Formula & Case & Functional & Remark & Quadrupole coupling C_Q of ¹¹⁵In [MHz] & Field-gradient asymmetry η \\
\hline
amorphous In-Ga-Zn oxide (In:Ga:Zn = 5:1:6) & In atom (bonded to 5 O; to 6 O without the defect; 2.18 Å from the defect) at an O vacancy (charge +2; the missing O was bonded to 2 In and 2 Zn; nearest metals Zn at 2.1 Å, In at 2.2 Å, In at 2.6 Å, Zn at 2.8 Å and Zn at 3.1 Å) & DFT-r2SCAN & such values missed their lab check, which had only other elements; a learned potential made the glass & 93 & 0.62 \\
amorphous In-Ga-Zn oxide (In:Ga:Zn = 2:1:2) & In atom (bonded to 5 O at 2.06 to 2.23 Å), defect-free, quenched sample 5 & DFT-r2SCAN & such values missed their lab check, which had only other elements; a learned potential made the glass & 273 & 0.80 \\